Within ωB97M-V//ωB97X-D3(BJ), Cl-atom loss on electron ionization of gaseous B(SiCl₃)Cl₂ (products: B(SiCl₃)Cl⁺ + Cl + 2 e⁻) (remark: not checked against measurements) is found to have a 0 K thermochemical threshold energy of 12.29 eV. Within scalar-relativistic r²SCAN, an isolated neutral S–Zr atom pair (lowest-lying electronic state obtained) is found to have an excitation energy from the lowest to the next electron configuration found at 1 Å of 0.46 eV, an excitation energy from the lowest to the next electron configuration found at 1.1 Å of 0.14 eV, an excitation energy from the lowest to the next electron configuration found at 1.2 Å of 0.05 eV, an excitation energy from the lowest to the next electron configuration found at 1.3 Å of 0.09 eV, an excitation energy from the lowest to the next electron configuration found at 1.4 Å of 0.05 eV and an excitation energy from the lowest to the next electron configuration found at 1.5 Å of 0.26 eV. gallium and vanadium co-doped tetragonal-phase Hf₀.₅Zr₀.₅O₂ (P42/nmc), at 9.38% and 9.38% of cation sites, respectively (zero pressure, one Hf₁₃Zr₁₃Ga₃V₃O₆₄ SQS) was studied in r²SCAN+rVV10 (remark: the tetragonal cell is distorted, and is tetragonal only on average), where its mass density equals 7.624 g/cm3 and its effective frequency of the polar phonons equals 264 cm-1. Within DD-r²SCAN, a Cu interstitial in wurtzite GaN (minimum-energy configuration at every charge state) (remark: not checked against measurements) is found to have a lowest of the three principal elastic dipole components, charge +1, Fermi level pinned to the VBM (positive = lattice dilation) of 11.1 eV, an intermediate principal component of the defect elastic dipole in charge state +1, Fermi energy at the valence-band maximum, positive for a defect that expands the host of 15.1 eV and a P_1 in the +1 charge state for E_F = E_v (elastic dipole principal values ordered P_1 ≥ P_2 ≥ P_3, positive for dilatation of the crystal) of 15.1 eV. Within r²SCAN, BaIrP (P2₁3) (crystal structure from r2SCAN) is found to have a ballistic-limit conductance per cross-sectional area, current crossing the (001) plane of 0.190 ×10¹⁵ S/m², a ballistic-limit conductance per cross-sectional area, current crossing the (110) plane of 0.196 ×10¹⁵ S/m² and a ballistic-limit conductance per cross-sectional area, current crossing the (111) plane of 0.205 ×10¹⁵ S/m². H-atom loss on electron ionization of gaseous CHBr₂ (products: CBr₂⁺ + H + 2 e⁻) was studied in CCSD(T)//ωB97X-D3(BJ) (remark: not checked against measurements), where its 0 K thermochemical threshold energy equals 12.51 eV. Within r²SCAN+rVV10, a surface Si atom (bonded to 3 Si, and to I of the adsorbate; 0.4 Å below the adsorbate-free surface's top heavy atom; one of 2 alike) beside intact adsorbed HfI4 on p(2×2) asymmetric-dimer reconstruction of clean Si(100) (adsorbate coverage of 0.85 per nm²) is found to have a shortest Si-Si bond distance of 2.34 Å, a Si-Si bond length (max) of 2.40 Å and a bond length between surface Si and adsorbate I of 2.57 Å. Within r²SCAN+rVV10//rev-vdW-DF2, HCHO on (111)-oriented iridium with a preadsorbed MeCp density of 1.9 × 10¹⁴ cm⁻² (A = 1.61 nm²) (remark: the same calculation in rev-vdW-DF2 missed its lab check on clean surfaces) is found to have a chemisorption or physisorption energy (negative if bound) of -1.22 eV. Within HSE06, P on Si's site in HfSiO4 (I41/amd) (charge 0, spin 1/2, about C2 symmetry, nucleus: Hf with 8 O at 2.11 to 2.28 Å, 3.72 Å from the atom with the most spin, mean of 2 alike) (remark: this charge is never the stable one) is found to have an integrated spin magnetization in the atom's Voronoi volume of 0.004 electrons and a d-orbital spin population in the atom's PAW sphere of 0.004 electrons. Ge (Fd3̄m) (biaxial tension, ε_xx = ε_yy, σ_zz = 0, z ⊥ (100)) was studied in r²SCAN (remark: not checked against measurements), where its first-peak true stress of the perfect crystal in biaxial tension equals 10.7 GPa, its nominal equibiaxial strain at the stress maximum equals 17.3 % and its ratio of theoretical strength to biaxial modulus (σ_th/M) equals 0.078. Li on Ti's site in TiTaN2 (I41/amd) (an ordered alloy) was studied in PBEsol on r²SCAN geometries (remark: not checked against measurements), where its Li impurity formation energy, referenced to bulk Li and bulk Ti equals 0.68 eV. H hopping between interstitial positions in fcc Al (path: the lowest for long-range travel) was studied in GGA-PBEsol (remark: a rival form or path lies close; this method missed its lab check), where its migration energy E_m at ΔV/V_0 = -1.5% (hydrostatic) equals 0.174 eV, its migration energy E_m at ΔV/V_0 = +1.5% (hydrostatic) equals 0.169 eV, its lowest migration barrier over all orientations under -2% biaxial strain in the (111) plane equals 0.163 eV, its lowest migration barrier over all orientations under +2% biaxial strain in the (111) plane equals 0.150 eV, its lowest migration barrier over all orientations with uniaxial stress along [100] giving -1% strain equals 0.172 eV and its lowest migration barrier over all orientations with uniaxial stress along [100] giving +1% strain equals 0.171 eV. Within HSE06, tetragonal (P42/nmc) HfO2 with Sc on 6.25% of the cation sites, compensating vacancies on 1.56% of the O sites and uncompensated vacancies on 3.12% of the O sites (stress-free, one quasi-random Hf30Sc2O61 cell) (remark: not checked against measurements; the tetragonal cell is distorted, and is tetragonal only on average) is found to have a shortest pseudocubic lattice parameter of 5.056 Å, an intermediate pseudocubic lattice constant of 5.092 Å and a largest pseudocubic lattice parameter of 5.153 Å. Within HSE06 on r²SCAN geometries, an O atom (bonded to 3 Ga at 1.84 to 1.96 Å) (the higher in coupling of 2 such) in amorphous In-Ga oxide (In:Ga = 1:2) (defect-free, quenched sample 2) (remark: such values missed their lab check; a learned potential made the glass) is found to have a ¹⁷O quadrupole coupling constant (C_Q) of 6.58 MHz. Within r²SCAN+rVV10, an O atom (bonded to C, and to 2 Mo of the surface; one of 2 alike) of intact adsorbed tricarbonyl(1,3-cyclohexadiene)ruthenium on bare Mo(110) surface (adsorbate coverage of 0.89 per nm²) is found to have a d(O–C) of 1.34 Å, a shortest O(adsorbate)–Mo(surface) bond length of 2.16 Å, a largest O(adsorbate)–Mo(surface) bond distance of 2.27 Å and a Δz above the uppermost heavy atom of the adsorbate-free surface of 1.8 Å. pseudomorphic W on Mo(110) was studied in r²SCAN+rVV10, where its equibiaxial mismatch strain ε_xx = ε_yy relative to the film's own bcc (110) (tensile > 0) equals -0.6 %.